First-principles data

## SrZrNi2As2 (P63/mmc)
r2SCAN+rVV10 results
bulk modulus: 108 GPa

## Fe9O10 (P-1), double counting: fixed, kelvin: 600
PBEsol+DMFT at 600 K with a fixed double counting, paramagnetic results
paramagnet's largest lasting local moment along one axis by DMFT: 4.10 μB
largest instantaneous local moment along one axis by DMFT: 4.18 μB